Computed values

We ran PBEsol on MgV2ZrO6 (space group R3, No. 146) (spins alternating (10-10) planes) and found that its V/N is 10.5 Å^3/atom. When Hf2TiO5 (space group Cmc21, No. 36) (at 8 GPa) is calculated with PBEsol (remark: doubtful), the V/N is 12.2 Å^3/atom.